DFT results

KHgAs in P63/mmc, no. 194
functional: r2SCAN+rVV10
bulk modulus: 32 GPa